Computed values

MgNaO$_{2}$Rb, (001)-oriented slab, about 9 Å thick (on the ordered crystal's own axes), with K for the outermost Rb by HSE06 -> E$_{vac}$ − E$_{VBM}$ 4.45 eV
CuCdAlTe3 in Cm, (010) surface, 8.7 Å film by r²SCAN+D3(BJ)-ATM -> E$_{vac}$ − E$_{VBM}$ 5.09 eV